Calculated properties

r2SCAN meta-GGA predicts that a (210)-oriented A15 GaNb3 surface (Pm-3n, #223) has a surface energy of 2.10 J m-2. r²SCAN+rVV10 gives La2P4Zn3 (Pmc21, #26) a volume per atom of 20.4 A^3/atom. r²SCAN+U gives LiNi3O4 (I41, #80) a G of 95 GPa and an elastic modulus (E) of 240 GPa. r2SCAN meta-GGA gives Sc2IrO5 (Cmcm) a ΔEf of -2.59 eV atom⁻¹.